| Crystal | Symmetry | System | Theory | Result |
|---|---|---|---|---|
| Mg4RhNi | I422 | (100) surface, 12.4 Å film | r2SCAN meta-GGA | average nearest-neighbor distance ⟨dNN⟩ 2.607 Å; distance between the top and bottom atomic planes of the slab 11.27 Å; shortest interatomic distance 2.559 Å |
| Cu2BaP2 (100) | I4/mmm | 7.9 Å thick film | r2SCAN meta-GGA | average nearest-neighbor distance ⟨dNN⟩ 2.483 Å; distance between the top and bottom atomic planes of the slab 5.952 Å; shortest interatomic distance 2.232 Å |
| InHf2C (11-20) | R3m | 8.2 Å thick film | r2SCAN meta-GGA | average nearest-neighbor distance ⟨dNN⟩ 2.393 Å; distance between the top and bottom atomic planes of the slab 6.507 Å; shortest interatomic distance 2.113 Å |
| Ag2Pd (001) | Pnma | 9.1 Å thick film | r2SCAN meta-GGA | average nearest-neighbor distance ⟨dNN⟩ 2.752 Å; distance between the top and bottom atomic planes of the slab 7.122 Å; shortest interatomic distance 2.708 Å |
| ZrS | - | (100) film, roughly 9 Å in thickness, outermost S sites occupied by Te | DFT (PBEsol) | average nearest-neighbor distance ⟨dNN⟩ 2.581 Å; distance between the outermost atomic planes 8.523 Å; nearest-neighbour separation between a substitutional atom and the host film 2.828 Å |
| Sc3Pd2Zn3 | P-62m | (10-10) surface, 6.0 Å film | r2SCAN meta-GGA | average nearest-neighbor distance ⟨dNN⟩ 2.699 Å; distance between the top and bottom atomic planes of the slab 4.292 Å; shortest interatomic distance 2.664 Å |
| Ni2PdCo (100) | I-4m2 | 7.1 Å thick film | DFT (PBEsol) | average nearest-neighbor distance ⟨dNN⟩ 2.445 Å; distance between the top and bottom atomic planes of the slab 5.564 Å; shortest interatomic distance 2.395 Å |
| TiTl2LiCl6 | - | (10-10) film, slab thickness of about 12 Å, indexed in the ordered cell, Cl atoms nearest the surface replaced with Br | DFT (PBEsol) | average nearest-neighbor distance ⟨dNN⟩ 2.572 Å; distance between the outermost atomic planes 10.21 Å; nearest-neighbour separation between a substitutional atom and the host film 2.535 Å |
| Hf2CuGe | P21/m | (010) surface, 3.7 Å film | r2SCAN meta-GGA | average nearest-neighbor distance ⟨dNN⟩ 2.577 Å; distance between the top and bottom atomic planes of the slab 2.274 Å; shortest interatomic distance 2.572 Å |
| AlCu2Ta (110) | P4/mmm | 8.1 Å thick film | r2SCAN meta-GGA | average nearest-neighbor distance ⟨dNN⟩ 2.530 Å; distance between the top and bottom atomic planes of the slab 6.476 Å; shortest interatomic distance 2.471 Å |
| Ni4CoFe5 (110) | P4/mmm | 3.5 Å thick film | r2SCAN meta-GGA | average nearest-neighbor distance ⟨dNN⟩ 2.420 Å; distance between the top and bottom atomic planes of the slab 2.031 Å; shortest interatomic distance 2.362 Å |
| Sn2Ca (11-20) | R-3m | 11.1 Å thick film | r2SCAN meta-GGA | average nearest-neighbor distance ⟨dNN⟩ 2.996 Å; distance between the top and bottom atomic planes of the slab 8.877 Å; shortest interatomic distance 2.836 Å |
| ordered Hg0.2Zn0.8Te (100) | I-4m2 | 4.4 Å thick film | HSE06 hybrid DFT | average nearest-neighbor distance ⟨dNN⟩ 2.598 Å; distance between the top and bottom atomic planes of the slab 2.877 Å; shortest interatomic distance 2.575 Å |
| CuAgYLa (110) | F-43m | 12.7 Å thick film | r2SCAN meta-GGA | average nearest-neighbor distance ⟨dNN⟩ 2.986 Å; distance between the top and bottom atomic planes of the slab 10.80 Å; shortest interatomic distance 2.881 Å |
| ordered Cs0.25Rb0.75Au (10-10) | R-3m | 8.3 Å thick film | HSE06 hybrid DFT | average nearest-neighbor distance ⟨dNN⟩ 3.548 Å; distance between the top and bottom atomic planes of the slab 7.194 Å; shortest interatomic distance 3.470 Å |
| Au8Ir (110) | I4/mmm | 6.1 Å thick film | r2SCAN meta-GGA | average nearest-neighbor distance ⟨dNN⟩ 2.819 Å; distance between the top and bottom atomic planes of the slab 3.980 Å; shortest interatomic distance 2.813 Å |